DFT results

With r²SCAN, we obtain for monoclinic Na₄Cd₂Si₃O₁₀ (space group C2/c, No. 15) a root-mean-square displacement of sodium atoms along a at 298 K of 0.129 angstrom, a b-axis RMS displacement of Na at 298 K of 0.112 angstrom, a Na c-axis RMS displacement at 298 K of 0.131 angstrom, a root-mean-square displacement of cadmium atoms along a at 298 K of 0.098 angstrom, a b-axis RMS displacement of Cd at 298 K of 0.090 angstrom and a Cd c-axis RMS displacement at 298 K of 0.087 angstrom.

Calculations on rhombohedral InAlO₂ (space group R3̄m, No. 166) with r²SCAN yield an In c-axis RMS displacement at 298 K of 0.073 angstrom, a √⟨u_⊥c²⟩ of In at 298 K of 0.072 angstrom, an Al c-axis RMS displacement at 298 K of 0.063 angstrom, a √⟨u_⊥c²⟩ of Al at 298 K of 0.057 angstrom, an O c-axis RMS displacement at 298 K of 0.062 angstrom and a √⟨u_⊥c²⟩ of O at 298 K of 0.064 angstrom.

With r²SCAN, we obtain for orthorhombic Lu₅Y₃O₁₂ (space group I2₁2₁2₁, No. 24) a root-mean-square displacement of oxygen atoms along a at 298 K of 0.073 angstrom, a b-axis RMS displacement of O at 298 K of 0.073 angstrom and an O c-axis RMS displacement at 298 K of 0.073 angstrom.

With r²SCAN, we obtain for monoclinic FeRuTe₄ (space group P2/m, No. 10) a root-mean-square displacement of iron atoms along a at 298 K of 0.061 angstrom, a b-axis RMS displacement of Fe at 298 K of 0.064 angstrom, a Fe c-axis RMS displacement at 298 K of 0.059 angstrom, a root-mean-square displacement of ruthenium atoms along a at 298 K of 0.057 angstrom, a b-axis RMS displacement of Ru at 298 K of 0.058 angstrom and a Ru c-axis RMS displacement at 298 K of 0.056 angstrom.

Calculations on orthorhombic K₂PbO₃ (space group Pnma, No. 62) with r²SCAN yield a root-mean-square displacement of potassium atoms along a at 298 K of 0.136 angstrom, a b-axis RMS displacement of K at 298 K of 0.125 angstrom, a K c-axis RMS displacement at 298 K of 0.137 angstrom, a root-mean-square displacement of lead atoms along a at 298 K of 0.077 angstrom, a b-axis RMS displacement of Pb at 298 K of 0.099 angstrom and a Pb c-axis RMS displacement at 298 K of 0.105 angstrom.

With r²SCAN, we obtain for Ba3Cr2S6 (space group R-3c) a Ba c-axis RMS displacement at 298 K of 0.106 angstrom, a √⟨u_⊥c²⟩ of Ba at 298 K of 0.096 angstrom, a Cr c-axis RMS displacement at 298 K of 0.082 angstrom, a √⟨u_⊥c²⟩ of Cr at 298 K of 0.082 angstrom, a S c-axis RMS displacement at 298 K of 0.090 angstrom and a √⟨u_⊥c²⟩ of S at 298 K of 0.094 angstrom.

Calculations on Ba2CuO3 (space group Immm) with r²SCAN yield a root-mean-square displacement of oxygen atoms along a at 298 K of 0.108 angstrom, a b-axis RMS displacement of O at 298 K of 0.093 angstrom and an O c-axis RMS displacement at 298 K of 0.088 angstrom.

Calculations on KScSeS (space group R3m) with r²SCAN yield a S c-axis RMS displacement at 298 K of 0.092 angstrom and a √⟨u_⊥c²⟩ of S at 298 K of 0.090 angstrom.

With r²SCAN, we obtain for rhombohedral Rb₃K₃HgF₈ (space group R3̄m, No. 166) a F c-axis RMS displacement at 298 K of 0.142 angstrom and a √⟨u_⊥c²⟩ of F at 298 K of 0.143 angstrom.

With r²SCAN, we obtain for tetragonal RbTlMgF₄ (space group I4mm, No. 107) a Rb c-axis RMS displacement at 298 K of 0.124 angstrom, a √⟨u_⊥c²⟩ of Rb at 298 K of 0.120 angstrom, a Tl c-axis RMS displacement at 298 K of 0.128 angstrom, a √⟨u_⊥c²⟩ of Tl at 298 K of 0.135 angstrom, a Mg c-axis RMS displacement at 298 K of 0.104 angstrom and a √⟨u_⊥c²⟩ of Mg at 298 K of 0.090 angstrom.

Calculations on MgCdTe2 (space group Pmc21) with r2SCAN+rVV10 yield a root-mean-square displacement of tellurium atoms along a at 298 K of 0.133 angstrom, a b-axis RMS displacement of Te at 298 K of 0.134 angstrom and a Te c-axis RMS displacement at 298 K of 0.134 angstrom.

Calculations on trigonal YbZn₂P₂ (space group P3̄m1, No. 164) with r²SCAN yield an Yb c-axis RMS displacement at 298 K of 0.085 angstrom, a √⟨u_⊥c²⟩ of Yb at 298 K of 0.083 angstrom, a Zn c-axis RMS displacement at 298 K of 0.100 angstrom, a √⟨u_⊥c²⟩ of Zn at 298 K of 0.093 angstrom, a P c-axis RMS displacement at 298 K of 0.083 angstrom and a √⟨u_⊥c²⟩ of P at 298 K of 0.078 angstrom.

Calculations on monoclinic Ba₃Si₄P₆ (space group P2₁/m, No. 11) with r²SCAN yield a root-mean-square displacement of barium atoms along a at 298 K of 0.103 angstrom, a b-axis RMS displacement of Ba at 298 K of 0.144 angstrom, a Ba c-axis RMS displacement at 298 K of 0.105 angstrom, a root-mean-square displacement of silicon atoms along a at 298 K of 0.081 angstrom, a b-axis RMS displacement of Si at 298 K of 0.093 angstrom and a Si c-axis RMS displacement at 298 K of 0.083 angstrom.

Calculations on suredaite (PbSnS₃) with r2SCAN+rVV10 yield a root-mean-square displacement of lead atoms along a at 298 K of 0.126 angstrom, a b-axis RMS displacement of Pb at 298 K of 0.109 angstrom, a Pb c-axis RMS displacement at 298 K of 0.144 angstrom, a root-mean-square displacement of tin atoms along a at 298 K of 0.104 angstrom, a b-axis RMS displacement of Sn at 298 K of 0.086 angstrom and a Sn c-axis RMS displacement at 298 K of 0.103 angstrom.

With r²SCAN, we obtain for tetragonal CuGa₂AsSe₂ (space group I4̄m2, No. 119) a Cu c-axis RMS displacement at 298 K of 0.127 angstrom, a √⟨u_⊥c²⟩ of Cu at 298 K of 0.124 angstrom, a Ga c-axis RMS displacement at 298 K of 0.097 angstrom, a √⟨u_⊥c²⟩ of Ga at 298 K of 0.094 angstrom, an As c-axis RMS displacement at 298 K of 0.089 angstrom and a √⟨u_⊥c²⟩ of As at 298 K of 0.086 angstrom.

With r²SCAN, we obtain for orthorhombic Ca₅Al₂Si₂N₈ (space group Pbcn, No. 60) a root-mean-square displacement of calcium atoms along a at 298 K of 0.082 angstrom, a b-axis RMS displacement of Ca at 298 K of 0.078 angstrom, a Ca c-axis RMS displacement at 298 K of 0.080 angstrom, a root-mean-square displacement of aluminum atoms along a at 298 K of 0.061 angstrom, a b-axis RMS displacement of Al at 298 K of 0.057 angstrom and an Al c-axis RMS displacement at 298 K of 0.062 angstrom.

With r²SCAN, we obtain for LiSrN (space group P42/mmc) a Li c-axis RMS displacement at 298 K of 0.139 angstrom, a √⟨u_⊥c²⟩ of Li at 298 K of 0.110 angstrom, a Sr c-axis RMS displacement at 298 K of 0.083 angstrom, a √⟨u_⊥c²⟩ of Sr at 298 K of 0.094 angstrom, a N c-axis RMS displacement at 298 K of 0.107 angstrom and a √⟨u_⊥c²⟩ of N at 298 K of 0.098 angstrom.

With r2SCAN+rVV10, we obtain for monoclinic CoInTiS₃ (space group P2₁/m, No. 11) a root-mean-square displacement of titanium atoms along a at 298 K of 0.111 angstrom, a b-axis RMS displacement of Ti at 298 K of 0.080 angstrom, a Ti c-axis RMS displacement at 298 K of 0.114 angstrom, a root-mean-square displacement of sulfur atoms along a at 298 K of 0.113 angstrom, a b-axis RMS displacement of S at 298 K of 0.090 angstrom and a S c-axis RMS displacement at 298 K of 0.120 angstrom.

Calculations on tetragonal Sr₃AlHO₄ (space group I4/mcm, No. 140) with r²SCAN yield a Sr c-axis RMS displacement at 298 K of 0.082 angstrom, a √⟨u_⊥c²⟩ of Sr at 298 K of 0.085 angstrom, an Al c-axis RMS displacement at 298 K of 0.058 angstrom, a √⟨u_⊥c²⟩ of Al at 298 K of 0.071 angstrom, an O c-axis RMS displacement at 298 K of 0.082 angstrom and a √⟨u_⊥c²⟩ of O at 298 K of 0.106 angstrom.

Calculations on SrNi2P4 (space group Fddd) with r²SCAN yield a root-mean-square displacement of phosphorus atoms along a at 298 K of 0.074 angstrom, a b-axis RMS displacement of P at 298 K of 0.079 angstrom and a P c-axis RMS displacement at 298 K of 0.073 angstrom.

Calculations on LaYZn2As2O2 (space group P4mm) with r²SCAN yield a La c-axis RMS displacement at 298 K of 0.086 angstrom, a √⟨u_⊥c²⟩ of La at 298 K of 0.074 angstrom, an Y c-axis RMS displacement at 298 K of 0.083 angstrom, a √⟨u_⊥c²⟩ of Y at 298 K of 0.080 angstrom, a Zn c-axis RMS displacement at 298 K of 0.117 angstrom and a √⟨u_⊥c²⟩ of Zn at 298 K of 0.102 angstrom.

With r²SCAN, we obtain for hexagonal Dy₃NiGaS₇ (space group P6₃, No. 173) a Dy c-axis RMS displacement at 298 K of 0.089 angstrom, a √⟨u_⊥c²⟩ of Dy at 298 K of 0.090 angstrom, a Ni c-axis RMS displacement at 298 K of 0.092 angstrom, a √⟨u_⊥c²⟩ of Ni at 298 K of 0.090 angstrom, a Ga c-axis RMS displacement at 298 K of 0.076 angstrom and a √⟨u_⊥c²⟩ of Ga at 298 K of 0.092 angstrom.

With r2SCAN+rVV10, we obtain for orthorhombic Ag₃NbTe₂S₂ (space group Cmm2, No. 35) a root-mean-square displacement of tellurium atoms along a at 298 K of 0.120 angstrom, a b-axis RMS displacement of Te at 298 K of 0.150 angstrom, a Te c-axis RMS displacement at 298 K of 0.146 angstrom, a root-mean-square displacement of sulfur atoms along a at 298 K of 0.144 angstrom, a b-axis RMS displacement of S at 298 K of 0.122 angstrom and a S c-axis RMS displacement at 298 K of 0.137 angstrom.

With r²SCAN, we obtain for orthorhombic CuZnSnO₄ (space group Imma, No. 74) a root-mean-square displacement of copper atoms along a at 298 K of 0.072 angstrom, a b-axis RMS displacement of Cu at 298 K of 0.069 angstrom, a Cu c-axis RMS displacement at 298 K of 0.083 angstrom, a root-mean-square displacement of zinc atoms along a at 298 K of 0.076 angstrom, a b-axis RMS displacement of Zn at 298 K of 0.079 angstrom and a Zn c-axis RMS displacement at 298 K of 0.078 angstrom.

With r²SCAN, we obtain for orthorhombic FrLaF₄ (space group Pnma, No. 62) a root-mean-square displacement of fluorine atoms along a at 298 K of 0.122 angstrom, a b-axis RMS displacement of F at 298 K of 0.116 angstrom and a F c-axis RMS displacement at 298 K of 0.120 angstrom.

Calculations on orthorhombic CaGaO(BO₃) (space group Ccc2, No. 37) with r²SCAN yield a root-mean-square displacement of boron atoms along a at 298 K of 0.087 angstrom, a b-axis RMS displacement of B at 298 K of 0.094 angstrom, a B c-axis RMS displacement at 298 K of 0.091 angstrom, a root-mean-square displacement of oxygen atoms along a at 298 K of 0.109 angstrom, a b-axis RMS displacement of O at 298 K of 0.114 angstrom and an O c-axis RMS displacement at 298 K of 0.095 angstrom.

Calculations on Nd2CoMnO6 (space group P21/c) with r2SCAN+U yield a root-mean-square displacement of manganese atoms along a at 298 K of 0.054 angstrom, a b-axis RMS displacement of Mn at 298 K of 0.056 angstrom, a Mn c-axis RMS displacement at 298 K of 0.054 angstrom, a root-mean-square displacement of oxygen atoms along a at 298 K of 0.076 angstrom, a b-axis RMS displacement of O at 298 K of 0.079 angstrom and an O c-axis RMS displacement at 298 K of 0.077 angstrom.

With r²SCAN, we obtain for monoclinic Ba₂CaCuGa₂F₁₄ (space group C2/c, No. 15) a root-mean-square displacement of copper atoms along a at 298 K of 0.097 angstrom, a b-axis RMS displacement of Cu at 298 K of 0.089 angstrom, a Cu c-axis RMS displacement at 298 K of 0.082 angstrom, a root-mean-square displacement of gallium atoms along a at 298 K of 0.084 angstrom, a b-axis RMS displacement of Ga at 298 K of 0.080 angstrom and a Ga c-axis RMS displacement at 298 K of 0.083 angstrom.

Calculations on orthorhombic LiY₂Ti₂O₅S₂ (space group Immm, No. 71) with r²SCAN yield a root-mean-square displacement of titanium atoms along a at 298 K of 0.062 angstrom, a b-axis RMS displacement of Ti at 298 K of 0.056 angstrom, a Ti c-axis RMS displacement at 298 K of 0.067 angstrom, a root-mean-square displacement of oxygen atoms along a at 298 K of 0.086 angstrom, a b-axis RMS displacement of O at 298 K of 0.073 angstrom and an O c-axis RMS displacement at 298 K of 0.082 angstrom.

Calculations on monoclinic Y₂Te₃ (space group C2/m, No. 12) with r2SCAN+rVV10 yield a root-mean-square displacement of yttrium atoms along a at 298 K of 0.100 angstrom, a b-axis RMS displacement of Y at 298 K of 0.101 angstrom, an Y c-axis RMS displacement at 298 K of 0.108 angstrom, a root-mean-square displacement of tellurium atoms along a at 298 K of 0.104 angstrom, a b-axis RMS displacement of Te at 298 K of 0.104 angstrom and a Te c-axis RMS displacement at 298 K of 0.104 angstrom.

Calculations on triclinic SrBi₆O₄(PO₄)₄ (space group P1̄, No. 2) with r²SCAN yield a root-mean-square displacement of strontium atoms along a at 298 K of 0.097 angstrom, a b-axis RMS displacement of Sr at 298 K of 0.094 angstrom, a Sr c-axis RMS displacement at 298 K of 0.108 angstrom, a root-mean-square displacement of bismuth atoms along a at 298 K of 0.085 angstrom, a b-axis RMS displacement of Bi at 298 K of 0.086 angstrom and a Bi c-axis RMS displacement at 298 K of 0.094 angstrom.

With r²SCAN, we obtain for orthorhombic KAgF₃ (space group Pnma, No. 62) a root-mean-square displacement of fluorine atoms along a at 298 K of 0.161 angstrom, a b-axis RMS displacement of F at 298 K of 0.146 angstrom and a F c-axis RMS displacement at 298 K of 0.147 angstrom.